{"compound": "La2ReO5", "space_group": "I4/m", "method": "r2SCAN meta-GGA", "cell volume per atom [Å³ per atom]": 15.1}
{"compound": "BaSrZr2O6", "space_group": "Fm-3m", "method": "r2SCAN meta-GGA", "cell volume per atom [Å³ per atom]": 14.6}